{"formula": "Mn2Rh3Sb", "sg": "P-3m1", "case": "+3% biaxial strain in the (0001) plane", "xc": "DFT-PBEsol", "N(E) within ~0.2 eV of EF [states/eV per atom]": 0.598, "spin polarization ratio near the Fermi energy [%]": -3.38, "maximum atom-resolved spin moment [μB]": 3.815, "magnetocrystalline anisotropy energy E_MCA (positive favors an easy axis) [meV per atom]": -0.074, "E_MCA/V (easy axis positive) [MJ/m³]": -0.785, "orbital magnetic moment μL of the most magnetic species [μB]": 0.019}
{"formula": "IrW4Ti5", "sg": "No. 123", "xc": "DFT-PBEsol", "atomic volume [A^3/atom]": 15.3}
{"formula": "Cd3HgSe2Te2", "sg": "No. 160", "case": "-2% biaxial strain in the (10-10) plane", "xc": "Stillinger-Weber (force field)", "total energy per atom referenced to zero strain [meV per atom]": 6.664, "direction-averaged in-plane stress σip (positive for tension) [GPa]": -1.751}
{"formula": "CdCs2Se2", "sg": "No. 72", "case": "on the lattice of Cs2CdS2", "xc": "MS0", "calculated lowest direct bandgap [eV]": 2.873}
{"formula": "Nb5Mo", "sg": "Cmmm", "xc": "PET-OMat-S (machine-learned potential)", "E_f [eV atom⁻¹]": -0.03}
{"formula": "pyrochlore Sn2Bi2O7", "sg": "No. 227", "case": "+2% biaxial strain in the (110) plane", "xc": "DFT-PBEsol", "atomic volume [A^3/atom]": 14.0}
{"formula": "Sn6S5", "sg": "No. 12", "xc": "PET-OMat-S (machine-learned potential)", "lowest zone-center optical phonon frequency (negative if imaginary) [cm^-1]": -73.66}
{"formula": "RhSrO3", "sg": "No. 194", "xc": "DFT-PBEsol", "remark": "doubtful", "extinction coefficient κ (λ = 193 nm)": 1.395}
{"formula": "VO", "sg": "No. 189", "case": "on the lattice of TiO", "xc": "DFT (LDA)", "total magnetic moment per atom [μ_B/atom]": 0.37}
{"formula": "AlFe2Se2", "sg": "No. 139", "xc": "DFT-HSE06", "total magnetic moment per atom [μ_B/atom]": 1.23}
{"formula": "Cd2RbKSb2Cl12", "sg": "No. 5", "xc": "DFT-PBEsol", "calculated lowest direct bandgap [eV]": 3.423}
{"formula": "Hg2SiSe4", "sg": "I-42m", "xc": "DFT-HSE06", "K0 [GPa]": 31}
{"formula": "tetragonal CHN", "case": "at 2 GPa", "xc": "rVV10", "remark": "without LO-TO splitting", "highest Γ-point phonon frequency [cm^-1]": 3097}
{"formula": "PbCd3Se2S2", "sg": "P1", "case": "P1 order with 50% unlike pairs", "xc": "DFT-HSE06", "calculated band gap [eV]": 2.04}
{"formula": "chalcopyrite CdSiAs2", "case": "+2% uniaxial strain along [001]", "xc": "DFT-PBEsol", "hole effective mass mh* harmonically averaged over directions [mₑ]": 0.106, "total energy per atom referenced to zero strain [meV per atom]": 1.454, "σ_uniaxial (tensile > 0) [GPa]": 1.036}
{"formula": "C17H15NO4", "sg": "No. 1", "case": "at 1.5 GPa", "xc": "BEEF-vdW", "remark": "doubtful: the cell isn't fully relaxed", "calculated lowest direct bandgap [eV]": 2.326}
{"formula": "TiVCSi", "sg": "P-3m1", "case": "-2.4% uniaxial strain along [0001]", "xc": "DFT-r2SCAN", "average lateral strain [%]": 0.752}
{"formula": "Cr2YGe2", "sg": "No. 139", "xc": "PET-OMat-S (machine-learned potential)", "atomic volume [A^3/atom]": 16.8}
{"formula": "GaAl3O4", "sg": "No. 5", "case": "-2% biaxial strain in the (001) plane", "xc": "DFT-PBEsol", "atomic volume [A^3/atom]": 12.3}
{"formula": "CO2 phase I", "case": "at 4 GPa", "xc": "Hartree-Fock", "calculated lowest direct bandgap [eV]": 17.67}
{"formula": "SnMnS4", "sg": "No. 10", "case": "spins alternating (100) planes", "xc": "r²SCAN+rVV10", "atomic volume [A^3/atom]": 20.7}
{"formula": "WHf2S5Te", "sg": "No. 156", "xc": "rVV10", "atomic volume [A^3/atom]": 22.5}
{"formula": "PdCuTi", "sg": "No. 191", "xc": "DFT-r2SCAN", "atomic volume [A^3/atom]": 14.4}
{"formula": "RuRhCo2Al4", "sg": "I4/mmm", "xc": "SCAN+rVV10", "N(E) within ~0.2 eV of EF [states/eV per atom]": 0.237}
{"formula": "K2Mg2SbBi", "sg": "No. 119", "xc": "MACE-MPA-0 (machine-learned potential)", "K0 [GPa]": 22}
{"formula": "Ni3Co3PdMn", "sg": "No. 38", "xc": "DFT-PBEsol", "total magnetic moment per atom [μ_B/atom]": 1.27}
{"formula": "UBi", "sg": "Pm-3m", "xc": "DFT-PBEsol", "N(E) within ~0.2 eV of EF [states/eV per atom]": 2.452, "average Fermi velocity [10⁵ m/s]": 1.078, "spin polarization ratio near the Fermi energy [%]": 82.75, "polycrystalline shear modulus in the Voigt-Reuss-Hill approximation [GPa]": 25.74, "modulus of elasticity (Hill average) [GPa]": 70.07, "C11 [GPa]": 113.6}
{"formula": "YSc3O6", "sg": "R-3", "xc": "DFT-r2SCAN", "remark": "doubtful", "hole effective mass mh* harmonically averaged over directions [mₑ]": 2.276}
{"formula": "V7Ir", "sg": "Im-3m", "xc": "PET-OMAD-S (machine-learned potential)", "atomic volume [A^3/atom]": 13.0}
{"formula": "Zn2PdLiTi8", "sg": "No. 139", "xc": "DFT-PBEsol", "atomic volume [A^3/atom]": 15.7}
{"formula": "Mg7Se5Te2", "sg": "No. 160", "xc": "DFT-HSE06", "calculated band gap [eV]": 2.45}
{"formula": "C8H8O2Te2", "sg": "No. 2", "xc": "TM", "remark": "doubtful: it includes the strain energy of another functional's geometry", "E_f [eV atom⁻¹]": -0.10}